1. pseudomorphic V overlayer on clean cubic TaN(100): r2SCAN+rVV10 (remark: this method missed its lab check on wetting; includes a change of the substrate itself; a soft, vacancy-free slab, unlike the real crystal) film growth energy per atom for monolayer 3, referenced to the relaxed bulk metal -0.12 eV